Computed values

At the PBEsol level, Sc₅Co₄Ge in P4/mmm, #123 shows a Voigt–Reuss–Hill shear modulus of 48.84 GPa, an E_Hill of 128.2 GPa, an elastic tensor component C11 of 177.2 GPa, an elastic tensor component C12 of 69.29 GPa, an elastic tensor component C13 of 93.40 GPa and an elastic tensor component C33 of 161.9 GPa.
At the MACE-MPA-0 (machine-learned potential) level, Cu₂FeGaSe₄ in I4̄2m, #121 shows a Voigt–Reuss–Hill shear modulus of 21.63 GPa, an E_Hill of 58.13 GPa, an elastic tensor component C11 of 80.91 GPa, an elastic tensor component C12 of 54.27 GPa, an elastic tensor component C13 of 53.08 GPa and an elastic tensor component C33 of 76.20 GPa.
According to PET-OMAD-S (machine-learned potential), Cs₂Cd₂SbBi in P4mm, #99 has a Voigt–Reuss–Hill shear modulus of 10.37 GPa, an E_Hill of 25.96 GPa, an elastic tensor component C11 of 36.49 GPa, an elastic tensor component C12 of 6.91 GPa, an elastic tensor component C13 of 11.83 GPa and an elastic tensor component C33 of 24.20 GPa.
At the PET-OMat-S (machine-learned potential) level, Mn2NiAu3 in Cmmm shows a Voigt–Reuss–Hill shear modulus of 41.21 GPa, an E_Hill of 112.2 GPa, a highest Γ-point phonon frequency of the simulation cell of 218.8 cm⁻¹, a Hill-averaged Poisson ratio of 0.362, a longitudinal sound velocity vl (polycrystalline) of 3.760 km/s and a transverse acoustic velocity vT in polycrystalline form of 1.751 km/s.
According to PET-OMat-S (machine-learned potential), YUBi2 in P4/mmm has a Voigt–Reuss–Hill shear modulus of 23.88 GPa, an E_Hill of 62.56 GPa, an elastic tensor component C11 of 84.68 GPa, an elastic tensor component C12 of 66.64 GPa, an elastic tensor component C13 of 11.71 GPa and an elastic tensor component C33 of 144.6 GPa.
According to PET-OMat-S (machine-learned potential), NiCo₂Ge₂ in Pmma, #51 has a Voigt–Reuss–Hill shear modulus of 85.70 GPa, an E_Hill of 220.6 GPa, a Hill-averaged Poisson ratio of 0.287, a longitudinal sound velocity vl (polycrystalline) of 5.832 km/s, a transverse acoustic velocity vT in polycrystalline form of 3.187 km/s and an elastic-constant Debye temperature TD of 453.9 K.
At the PBEsol+D3(BJ) level, KGaGeO₄ in I4̄, #82 shows a Voigt–Reuss–Hill shear modulus of 24.35 GPa, an E_Hill of 63.03 GPa, an elastic tensor component C11 of 116.6 GPa, an elastic tensor component C12 of 28.13 GPa and an elastic tensor component C13 of 33.13 GPa.
At the AM05 level, Rb₃RhH₆ in Fm3̄m, #225 shows a Voigt–Reuss–Hill shear modulus of 15.53 GPa, an E_Hill of 38.62 GPa, an elastic tensor component C11 of 48.47 GPa, an elastic tensor component C12 of 13.33 GPa and an elastic tensor component C44 of 14.31 GPa.
According to MACE-MPA-0 (machine-learned potential), Au5Pd2Zn in I4/mmm has a Voigt–Reuss–Hill shear modulus of 29.91 GPa, an E_Hill of 83.50 GPa, an elastic tensor component C11 of 162.7 GPa, an elastic tensor component C12 of 111.0 GPa, an elastic tensor component C13 of 124.9 GPa and an elastic tensor component C33 of 155.6 GPa.
At the PBEsol level, Au2Mo2O7 in P-1 (on the lattice of Ag2Mo2O7) shows a Voigt–Reuss–Hill shear modulus of 16.31 GPa, an E_Hill of 44.27 GPa, a Hill-averaged Poisson ratio of 0.357, a longitudinal sound velocity vl (polycrystalline) of 3.052 km/s, a transverse acoustic velocity vT in polycrystalline form of 1.439 km/s and an elastic-constant Debye temperature TD of 203.1 K.
At the SevenNet-0 (machine-learned potential) level, NiSb2O6 in Cmmm shows a Voigt–Reuss–Hill shear modulus of 72.51 GPa, an E_Hill of 188.0 GPa, a Hill-averaged Poisson ratio of 0.296, a longitudinal sound velocity vl (polycrystalline) of 6.328 km/s, a transverse acoustic velocity vT in polycrystalline form of 3.404 km/s and an elastic-constant Debye temperature TD of 497.9 K.
At the SevenNet-0 (machine-learned potential) level, Sc₆CoSe₂ in P6̄2m, #189 shows a Voigt–Reuss–Hill shear modulus of 27.78 GPa, an E_Hill of 75.02 GPa, an elastic tensor component C11 of 109.5 GPa, an elastic tensor component C12 of 66.97 GPa, an elastic tensor component C13 of 63.55 GPa and an elastic tensor component C33 of 152.0 GPa.